Simulation summary

PBEsol run on Al₂CS [R3m, rhombohedral] finished: computed widest gap near the Fermi level = 0.762 eV, computed gap between filled and empty levels = 0.762 eV
PBE run on Mg6As2BiSb [C2], neutral As vacancy (site 1 of 2), 30-atom cell finished: mean outward shift of the defect site's first shell of neighbours = -0.098 Å, largest shift of a host atom = 0.275 Å